Simulation summary

Task: estimate the r2SCAN meta-GGA result for the (10-14) surface of CaZrN2 in R-3m.
Answer: ionization energy 3.44 eV

Task: estimate the r2SCAN meta-GGA result for the (100) surface of SrBrF5 in P-1.
Answer: ionization energy 7.73 eV

Task: estimate the r2SCAN meta-GGA result for the ThHf2O6(10-1) surface in C2/m, No. 12.
Answer: ionization energy 6.77 eV

Task: estimate the r2SCAN meta-GGA result for the GeSi3C4(100) surface in I-42m, No. 121.
Answer: ionization energy 5.60 eV

Q: What does r2SCAN meta-GGA give for the GaAsO4(011) surface in P2_1/c, No. 14?
A: The ionization energy is 8.26 eV.

Q: What does r2SCAN meta-GGA give for the (100) surface of rock-salt ScN in Fm-3m?
A: The ionization energy is 3.69 eV.

Task: estimate the r2SCAN meta-GGA result for the In2O3(100) surface in Pbcn, No. 60.
Answer: ionization energy 5.97 eV
Experiment gives In2O3 (Ia-3) an ionisation energy of 8.15 eV.

Task: estimate the r2SCAN meta-GGA result for the ZnBeS2(010) surface in Cm, No. 8.
Answer: ionization energy 6.42 eV

Q: What does r2SCAN+rVV10 give for the Mg3Si2Te6(0001) surface in R-3, No. 148?
A: The ionization energy is 4.93 eV.

Q: What does r2SCAN meta-GGA give for the Ca2NbO4(101) surface in Pbam, No. 55?
A: The ionization energy is 2.19 eV.

Q: What does r2SCAN+rVV10 give for the double perovskite Cs2InSbCl6(111) surface?
A: The ionization energy is 4.57 eV.

Q: What does r2SCAN meta-GGA give for the half-Heusler ZrCoSb(110) surface (no spin)?
A: The ionization energy is 4.03 eV.

Task: estimate the r2SCAN+rVV10 result for the (11-20) surface of InAl2BiSb2 in P3m1.
Answer: ionization energy 4.79 eV

Q: What does r2SCAN+rVV10 give for the ZnBeTe2(110) surface in I-42d, No. 122?
A: The ionization energy is 5.47 eV.

Q: What does r2SCAN+rVV10 give for the (110) surface of CsAsS in C2/m?
A: The ionization energy is 3.54 eV.

Q: What does r2SCAN meta-GGA give for the CdZn2Ge3As2P4(110) surface in I-42d, No. 122?
A: The ionization energy is 5.39 eV.

Task: estimate the r2SCAN+rVV10 result for the MgBe3Se4(102) surface in I-42m, No. 121.
Answer: ionization energy 6.24 eV

Task: estimate the r2SCAN meta-GGA result for the ScTaO4(100) surface in I-4m2, No. 119.
Answer: ionization energy 7.24 eV

Q: What does r2SCAN meta-GGA give for the Ca3Pd2O6(11-1) surface in C2/c, No. 15?
A: The ionization energy is 3.90 eV.

Q: What does r2SCAN+D4 give for the (010) surface of HgS in Pnma?
A: The ionization energy is 6.09 eV.
When HgS (phase not stated) is measured, the ionisation energy is 5.9 eV (photoelectric threshold).

Q: What does r2SCAN meta-GGA give for the BaGa2SnO6(131) surface in C2/m, No. 12?
A: The ionization energy is 5.93 eV.

Task: estimate the r2SCAN meta-GGA result for the (010) surface of GaAlO3 in Pna21.
Answer: ionization energy 7.29 eV

Q: What does r2SCAN meta-GGA give for the (103) surface of Ca2H2Te in I4/mmm?
A: The ionization energy is 3.80 eV.

Task: estimate the r2SCAN meta-GGA result for the Ba2Hg(BO3)2(100) surface in Aea2, No. 41.
Answer: ionization energy 5.23 eV

Q: What does r2SCAN+rVV10 give for the SiAsSe3(0001) surface in R-3, No. 148?
A: The ionization energy is 5.68 eV.

Q: What does r2SCAN meta-GGA give for the AgScTe2(10-14) surface in R-3m, No. 166?
A: The ionization energy is 4.99 eV.

Q: What does r2SCAN+rVV10 give for the TcBr3(011) surface in Pmmn, No. 59?
A: The ionization energy is 5.39 eV.

Q: What does r2SCAN+rVV10 give for the Ca2MgTe3(01-15) surface in R-3m, No. 166?
A: The ionization energy is 5.09 eV.

Q: What does r2SCAN+rVV10 give for the LiSr2Ge3(011) surface in Fddd, No. 70?
A: The ionization energy is 2.83 eV.

Task: estimate the r2SCAN+rVV10 result for the r-BS(0001) surface.
Answer: ionization energy 5.67 eV

Q: What does r2SCAN meta-GGA give for the ZnSb2(100) surface in Pna2_1, No. 33?
A: The ionization energy is 4.59 eV.

Task: estimate the r2SCAN+rVV10 result for the Ca3GeSe4(0001) surface in R-3m, No. 166.
Answer: ionization energy 5.53 eV